## Cr₈Os intermetallic [I4/mmm, No. 139]
PET-OMat-S (machine-learned potential) results
K0: 218 GPa

## RuCu₂Al₃ intermetallic [P3̄m1, No. 164]
SevenNet-l3i5 (machine-learned potential) results
arithmetic mean of the Voigt and Reuss shear moduli: 37.02 GPa
isotropic Young's modulus in the Voigt–Reuss–Hill (VRH) scheme: 102.5 GPa
elastic tensor component C11: 222.8 GPa
elastic tensor component C12: 129.0 GPa
elastic tensor component C13: 99.69 GPa
elastic tensor component C33: 236.0 GPa

## PtTe [P63/mmc]
LDA results
calculated E_gap: 0.00 eV
experiment: PtTe (orthorhombic): band gap = 0 eV (a metal, no gap)

## lanthanum manganese zinc silicide (La₂Mn₃ZnSi₄) [P4̄m2, No. 115]
PBEsol results
formation energy per atom: -0.54 eV/atom

## HfZr₂Rh₃ intermetallic [Immm, No. 71], -1.5% isotropic strain within the (001) plane
r2SCAN results
near-Fermi-level density of states (DOS, window half-width ≈ 0.2 eV): 0.364 states/eV per atom
elastic strain energy: 7.858 meV atom⁻¹
half-trace of the in-plane stress tensor (compression negative): -4.779 GPa

## hafnium tantalum vanadium sulfide (Hf₂TaVS₈) [P3m1, No. 156]
HSE06 results
magnetic moment: 0.09 μ_B/atom

## C₁₈H₁₀Cl₂ [P1̄, No. 2], P = 2 GPa
GW (G₀W₀@PBE) results
calculated min. direct gap: 2.311 eV

## monoclinic MgWO₄, uniaxial [010] strain of -1.5%, laterally clamped
PBEsol results
electron effective mass: 2.37 m₀

## TiNiAl₆ intermetallic [C2/m, No. 12], P = 10 GPa
PBEsol results
calculated E_gap: 0.00 eV

## NaSbO₃ [Cmcm, No. 63]
MACE-MPA-0+D3(BJ) (machine-learned potential) results
remark: without LO-TO splitting
highest phonon wavenumber at q = 0 (without LO–TO splitting): 802 cm-1

## K₂MgZrSe₃S [C2/m, No. 12], C2/m ordering, 50% unlike pairs
PBEsol results
formation energy per atom: -1.35 eV/atom

## HgZn4S3Se2 [Imm2]
HSE06 results
volume per atom: 22.3 Å^3/atom